r2SCAN+rVV10 run on NiCp2 adsorbed on hydroxylated anatase TiO2(001), with 4.7 terminal OH per nm², non-dissociative adsorption, θ = 0.78 nm⁻² (remark: not checked against measurements; the gap nearly closes, so it's sensitive to the cell and method; the real surface's reconstruction is left out) finished: adsorption energy E_ads (negative = exothermic) = -0.72 eV
rev-vdW-DF2 run on BH2OCH(CH2N(CH3)2)(CH3)* on Cu(111) (remark: this method missed its lab check) finished: E_ads (negative if bound) = -0.58 eV, formation energy relative to BH3(g), H2O(g), CH4(g), NH3(g) and H2(g) = 2.03 eV
RPBE-D3//r2SCAN+rVV10 run on ZrCl4 adsorbed on bare β-Ga2O3(010), coverage 0.73 per nm², intact (remark: not checked against measurements; the surface is metastable, as it has a lower form; at best metastable, as a reacted form is lower in r2SCAN+rVV10; a bond of the surface opens) finished: adsorption energy E_ads (negative = exothermic) = -3.05 eV
r2SCAN+rVV10 run on NH3 on rutile-phase SnO2(110) bearing 4.7 singly coordinated OH and 4.7 bridging OH per nm², non-dissociative adsorption, θ = 0.78 nm⁻² (remark: not checked against measurements; depends on the slab's thickness; at best metastable, as a reacted form is lower in r2SCAN+rVV10) finished: adsorption energy E_ads (negative = exothermic) = -0.59 eV
CCSD(T)-corrected RPA+rSE//r2SCAN+rVV10 run on AlMe3 adsorbed on β-Si3N4(0001) with 6.0 OH and 6.0 NH per nm², non-dissociative adsorption, θ = 0.67 nm⁻² (remark: not checked against measurements; counts from the monomer, though the vapour can be largely dimers; the surface is metastable, as it has a lower form) finished: adsorption energy E_ads (negative = exothermic) = -1.03 eV
r2SCAN+rVV10//rev-vdW-DF2 run on CoF2(ads) on CoSi2(111) with Si termination (remark: the same calculation in rev-vdW-DF2 missed its lab check; some starts fell apart, so it may be short-lived) finished: E_ads (negative if bound) = -3.14 eV, reaction energy of formation from solid cobalt, gaseous HF and gaseous H2 = -1.21 eV
RPBE-D3//r2SCAN+rVV10 run on RuO4 on hydroxylated bixbyite Y2O3(111) with 3.1 bridging OH per nm², non-dissociative adsorption, θ = 0.52 nm⁻² (remark: not checked against measurements; the gap nearly closes, so it's sensitive to the cell and method) finished: adsorption energy E_ads (negative = exothermic) = -0.99 eV
r2SCAN+rVV10 run on SiCl2 adsorption complex on OH-covered amorphous Al2O3, with 7.2 OH groups/nm², non-dissociative adsorption, θ = 0.90 nm⁻² (remark: not checked against measurements; one small patch, and a learned potential made the glass; the surface is metastable, as it has a lower form; at best metastable, as a reacted form is lower in r2SCAN+rVV10; a bond of the surface opens) finished: adsorption energy E_ads (negative = exothermic) = -1.95 eV
RPBE//rev-vdW-DF2 run on Al(C2H5)3 on Al-terminated θ-CuAl2(001) with 21.9 preadsorbed Cu atoms per nm², in-plane cell area 1.46 nm² (remark: the same calculation in rev-vdW-DF2 missed its lab check on clean surfaces; the surface itself rearranges; the layer rearranges into a lower form than its reference; an adsorbed state may be short-lived; the layer has a lower arrangement that the search missed; the layer is metastable) finished: E_ads (negative if bound) = -0.23 eV, coverage-induced change in adsorption energy from the clean surface (positive if weaker) = -0.22 eV
RPBE-D3//r2SCAN+rVV10 run on SiMe3(NHSiMe3) adsorbed on fluorinated monoclinic HfO2(001), with 7.6 bridging F per nm², coverage 0.95 per nm², intact (remark: not checked against measurements; one of several forms of this termination; the surface is metastable, as it has a lower form) finished: adsorption energy E_ads (negative = exothermic) = -0.89 eV
RPBE-D3//r2SCAN+rVV10 run on AsH3 adsorbed on Si(100)-(2×1) with one OH and one H per dimer, all OH on the same side of the row, non-dissociative adsorption, θ = 0.85 nm⁻² (remark: not checked against measurements) finished: adsorption energy E_ads (negative = exothermic) = -0.26 eV
rev-vdW-DF2 run on AlCl3 on the clean WC(0001) surface, W-terminated, non-dissociative adsorption, θ = 1.14 nm⁻² (remark: the same calculation in r2SCAN+rVV10 missed its lab check; counts from the monomer, though the vapour can be largely dimers; at best metastable, as a reacted form is lower in r2SCAN+rVV10) finished: adsorption energy E_ads (negative = exothermic) = -2.48 eV
RPBE//rev-vdW-DF2 run on SiH3OCH(CH3)2 on the Si-terminated (021) facet of TiSi2 in the C49 structure (axis convention a < c < b) (remark: the same calculation in rev-vdW-DF2 missed its lab check) finished: E_ads (negative if bound) = 0.27 eV, ΔEf [CH4(g)/H2O(g)/SiH4(g)/H2(g) reference] = 2.38 eV
ωB97M-V//r2SCAN+rVV10 run on N2 adsorbed on bare Cu2O(111), coverage 0.81 per nm², intact (remark: distant slab atoms move, so it may depend on the cell's size; the surface is metastable, as it has a lower form) finished: adsorption energy E_ads (negative = exothermic) = -0.59 eV
rev-vdW-DF2//r2SCAN+rVV10 run on SiH4 adsorbed on fluorinated MgO(111), with 13.1 bridging F per nm², coverage 1.09 per nm², intact (remark: not checked against measurements) finished: adsorption energy E_ads (negative = exothermic) = -0.15 eV
r2SCAN+rVV10 run on OH adsorbate on a substrate-free MoS2 monolayer, non-dissociative adsorption, θ = 0.72 nm⁻² (remark: not checked against measurements) finished: adsorption energy E_ads (negative = exothermic) = -0.51 eV
RPBE//rev-vdW-DF2 run on C2H4 adsorbed on Si-terminated Mo5Si3(110) (remark: the same calculation in rev-vdW-DF2 missed its lab check) finished: E_ads (negative if bound) = -0.92 eV, formation energy (reference species: CH4(g), H2(g)) = 1.51 eV
RPBE//rev-vdW-DF2 run on NH3 adsorbed on Ru(0001) precovered with 1.3 dmbd per nm², 1.59 nm² cell, dmbd: 2,3-dimethylbutadiene (remark: the same calculation in rev-vdW-DF2 missed its lab check on clean surfaces) finished: E_ads (negative if bound) = -0.48 eV
rev-vdW-DF2//r2SCAN+rVV10 run on HNMe2 adsorbed on amorphous SiO2 with 4.1 F per nm², non-dissociative adsorption, θ = 0.69 nm⁻² (remark: not checked against measurements; one small patch, and a learned potential made the glass; the surface is metastable, as it has a lower form) finished: adsorption energy E_ads (negative = exothermic) = -0.71 eV
HSE06-D3//r2SCAN+rVV10 run on H2O adsorbed on AlN(10-10), with one NH2 on each top Al and one H on each top N, coverage 1.08 per nm², intact (remark: not checked against measurements) finished: adsorption energy E_ads (negative = exothermic) = -0.53 eV
rev-vdW-DF2 run on SiH3CH2CHCH2 adsorbed on Si-terminated MnP-type RhSi(011) (axes b < a < c) (remark: this method missed its lab check) finished: E_ads (negative if bound) = -1.04 eV, ΔE_form with CH4, SiH4 and H2 gases as the energy reference = 2.00 eV
CCSD(T)-corrected RPA+rSE//r2SCAN+rVV10 run on AlCl3 on 4H-polytype SiC(000-1) whose top C atoms each carry one H, non-dissociative adsorption, θ = 1.02 nm⁻² (remark: not checked against measurements; the cluster correction is less sure than usual; counts from the monomer, though the vapour can be largely dimers) finished: adsorption energy E_ads (negative = exothermic) = -0.39 eV
optB88-vdW//rev-vdW-DF2 run on Mo(N(CH3)2)4 adsorbed on Mo/Si-terminated tetragonal MoSi2(110) (remark: the same calculation in rev-vdW-DF2 missed its lab check) finished: E_ads (negative if bound) = -4.09 eV, formation energy taking Mo(s), CH4(g), NH3(g) and H2(g) as the reference states = 4.74 eV
r2SCAN+rVV10 run on N2 on the bare cobalt (0001) surface, non-dissociative adsorption, θ = 1.19 nm⁻² (remark: this method missed its lab check) finished: adsorption energy E_ads (negative = exothermic) = -0.59 eV